Calculated properties

Compound & Symmetry & Theory & Result \\
\hline
N$_8$Si$_5$Sr$_2$ & Cc, monoclinic & r²SCAN & net magnetic moment μ 0.00 μ_B/atom \\
Ta4MoC4 & I4/m & r²SCAN & crystallographic density D$_x$ 13.46 g/cc; energy above the convex hull of competing phases -10 meV per atom; energy of cohesion 8.13 eV per atom; Fermi-level density of states 0.24 per eV per atom \\